We ran r2SCAN+SOC on the (110) surface plane of intermetallic Sc5Ru4Rh (P4/mmm, tetragonal) (4.5-Å-thick slab) and found that its work function is 3.57 eV. When the (100) surface of Y3Fe2B2N3 (I4/mmm) (3.4 Å film) is calculated with optB86b-vdW+SOC, the work function is 3.24 eV. When the (11-20) surface of TiVInC (P63mc) (7.6 Å film) is calculated with DFT-r2SCAN, the work function is 3.67 eV. When Ti2NAs (R3m, rhombohedral) is calculated with r2SCAN+D3(BJ), the volume is 12.6 Å³/atom. We ran DFT (LDA) on W substituting for Nb in Sr3Nb4O12 (Im-3) (1 in 8) and found that its density of states within about 0.4 eV of the Fermi level is 0.195 states/eV per atom. We ran DFT-HSE06 on the (11-20) surface plane of LaRhGe (lanthanum rhodium germanide) (P6_3/mmc, hexagonal) (4.2-Å-thick slab) and found that its calculated band gap is 0.00 eV. When the (0001) surface plane of intermetallic Ca3Mg4 (P6_3/m, hexagonal) (8.2-Å-thick slab) is calculated with MACE-MPA-0 (machine-learned potential), the surface energy is 0.48 J/m2. We ran DFT-r2SCAN on Sc4AsTe4 (I4/m) and found that its volume is 26.9 Å³/atom.